Computed values

When dissolved Bi in Nb4N3 [I4/mmm] (rich limits set by the pure elements or spontaneous vacancies, ignoring other compounds) is calculated with PBEsol on r²SCAN geometries (remark: the same calculation in r2SCAN missed its lab check; this route is in doubt), the equilibrium E_a for Nb-vacancy-assisted diffusion from the ground-state site, Nb-rich is 5.12 eV and the equilibrium activation energy for diffusion by the Nb vacancy mechanism, relative to its most stable site (N-rich limit) is 3.08 eV.
When the reaction Si3H8* → SiH3SiH2* + SiH3* on Ni-terminated δ-Ni2Si(100) (axes b < a < c) precovered with 5.7 Cl per nm² (1.05 nm² cell) is calculated with harmonic transition-state theory on RPBE//rev-vdW-DF2 (remark: the layer rearranges into a higher form than its reference, and a lower one may exist; an adsorbate has partly split; only an estimate, as no saddle converged), the log10(k_rev/s⁻¹) at 300 °C, per site at unit coverages is -1.9.
When iridium incorporated on the germanium sublattice in rutile GeO2 [No. 136] (net spin moment: 2 μB for charge +1, 1 μB for charge 0) is calculated with HISS (remark: such values missed their lab check), the FWHM at 0 K of the luminescence from electron capture by a centre of charge +1 is 0.60 eV and the emission FWHM at 0 K for hole capture in charge state 0 is 0.59 eV.
We ran optB88-vdW//rev-vdW-DF2 on Mo(CO)6 on the (321) surface of molybdenum precovered with 10.8 oxygen atoms per nm² (A = 1.67 nm²) (remark: the same calculation in rev-vdW-DF2 missed its lab check on clean surfaces; an adsorbed state may be short-lived) and found that its adsorption energy (negative values indicate binding) is -0.68 eV.
We ran TASK on an O vacancy defect near the interface of an amorphous SiO2 film with a β-Ga2O3(-201) substrate (1.3 Å from interface 2 in a-SiO2, coordinated by 2 Si) (remark: one site in one model; shallow levels aren't counted) and found that its preferred charge state for Fermi level at VBM (β-Ga2O3) is 2 e and its equilibrium charge state for E_F at E_C of β-Ga2O3 is 0.00 e.
We ran r²SCAN+rVV10 on an N dangling bond (backed by three Ga) near the interface of Si3N4 on the polar faces of GaN (0.8 Å into the GaN from interface 2, the N face, (000-1), of GaN against Si3N4, total charge 0, reaction: N• + H2 → N-H + H) (remark: one path at one site in one model; not checked against measurements) and found that its reaction energy from isolated reactants to isolated products is -0.21 eV.
When the reaction O-BCl(OH)* + H2O → O-B(OH)2* + HCl (co-reactant's ligand exchange; following O-H* + BCl3 → O-BCl2* + HCl and then O-BCl2* + H2O → O-BCl(OH)* + HCl; the grafted B is bonded to one O of the surface) on α-cristobalite SiO2(101) with 4.9 single silanols per nm² (1.63 nm² cell) is calculated with transition-state theory on RPBE//r²SCAN+rVV10 (remark: r2SCAN+rVV10 missed its lab check on barriers), the log10 of the first-order rate constant in s⁻¹ for barrier crossing from the adsorbed state at 300 °C is 7.9 and the log10 of the first-order rate constant in s⁻¹ for barrier crossing from the adsorbed state at 400 °C is 8.6.
We ran LAK on r²SCAN geometries on a Ga atom (bonded to 4 O at 1.81 to 1.89 Å) in amorphous In-Ga oxide (In:Ga = 3:1) (defect-free, quenched sample 8) (remark: such values missed their lab check; a learned potential made the glass) and found that its ⁷¹Ga quadrupole coupling constant (C_Q) is -17.7 MHz.
We ran harmonic transition-state theory on optB88-vdW//rev-vdW-DF2 on the surface reaction NH2(ads) + O(ads) → NH(ads) + OH(ads) on Al/Ru-terminated RuAl(110) (remark: the same calculation in rev-vdW-DF2 missed its lab check on barriers) and found that its log10 of the site-normalized forward rate constant in s⁻¹ at unit coverages, 200 °C is 3.5, its log10 of the site-normalized forward rate constant in s⁻¹ at unit coverages, 300 °C is 5.2, its log10 of the site-normalized forward rate constant in s⁻¹ at unit coverages, 400 °C is 6.4 and its log10(k_rev/s⁻¹) at 300 °C, per site at unit coverages is 4.5.
We ran HSE06 on nickel interstitial migration in HfSiO4 [No. 141] (path: the lowest for long-range travel along one line, charge +2) (remark: the supercell may bias an open shell's anisotropy; not checked against measurements) and found that its biaxial strain sensitivity of the activation energy for migration, (001) plane, tension positive is -93 meV/% and its strain derivative of the migration barrier for uniaxial stress along [100] (tensile strain positive) is -44 meV/%.
We ran rev-vdW-DF2//r²SCAN+rVV10 on the ligand transfer O* + COF2 → O-COF* + F*, which hands F to a top Al atom (originally bonded to 3 O) on bare a-Al2O3 (cell area 1.11 nm²) (remark: not checked against measurements; a halogen has also taken the site of a surface O; one patch of a glass that a learned potential made) and found that its ΔE (separated reactants → product, best site) is -2.93 eV.
We ran RPBE//r²SCAN+rVV10 on the ligand transfer F* + GaCl3 → Cl* + GaFCl2, which hands Cl to a top In atom (originally bonded to 3 O and 3 F) on fluorinated bixbyite In2O3(111), F areal density 3.4 × 10¹⁴ cm⁻² (cell area 1.78 nm²) (remark: not checked against measurements) and found that its relative energy of the most stable bound configuration found, referenced to the separated reactants is -0.86 eV and its reaction energy from the most strongly bound state found to the separated products is 1.01 eV.
When a single interstitial Mn atom in a-Al2O3 (in the 0 charge state, mean over the most stable site of each cell) is calculated with r²SCAN (remark: a learned potential made the glass; an electronic state is unsure), the net atomic charge of Mn from Bader analysis is 0.51 e and the total spin moment M_tot is 4.5 μ_B.
When interstitial H near the interface of amorphous HfO2 on amorphous Al2O3 (2.7 Å into the amorphous HfO2 from interface 1, bonded to 1 O at charge +1, bonded to 2 Hf at charge -1) is calculated with HSE06 (remark: one site in one model; a metastable level; includes a wider rearrangement of the stack; the H stays a proton, with its electrons on the stack's own atoms; its depth differs with its charge; this method missed its lab check; includes rebonding), the charge transition level above the a-HfO2 VBM for 0 → +1, at the fixed geometry of the initial charge state is 3.40 eV, the reorganization energy in the final charge state, q = 0 → +1 is 1.64 eV and the ΔQ between the relaxed geometries of charge states +1 and 0 is 15.8 amu^½ Å.
We ran r²SCAN on the complex formed by hafnium incorporated on the lanthanum sublattice and nitrogen incorporated on the oxygen sublattice in hexagonal La2O3 (lowest-energy structure taken separately for each charge) (remark: not checked against measurements) and found that its relaxation volume ΔV_rel of the +3 charge state, Fermi energy at the valence band edge is 3.8 Å³ and its relaxation volume ΔV_rel of the +3 charge state, Fermi energy at the conduction band edge is 4.7 Å³.
We ran r²SCAN on the complex formed by arsenic incorporated on the silicon sublattice and a nitrogen interstitial defect in 4H-SiC (4H polytype, charge +1, C1 symmetry, local vibrational mode: the 3rd highest of 4) (remark: may lie within the host's longitudinal optical band) and found that its mode frequency (harmonic) is 1012 cm⁻¹ and its harmonic wavenumber for ¹²C → ¹³C isotopic substitution at a site 1.35 Å from the N atom of the defect is 982 cm⁻¹.